Calculated properties

NbO6SnSr2 (P4/mmm, No. 123) was studied in GGA-PBE, where its volume equals 14 Å³ per atom.
AuCr2GaO4 (C2/m, No. 12) was studied in GGA-PBEsol (remark: not the ground state), where its volume equals 11 Å³ per atom.
ordered GeS0.75Se1.25 (C2, No. 5) was studied in GGA-PBE, where its volume equals 28 Å³ per atom.
NbO6Zr2 (Immm, No. 71) (under 4 GPa pressure) was studied in GGA-PBEsol, where its volume equals 10 Å³ per atom.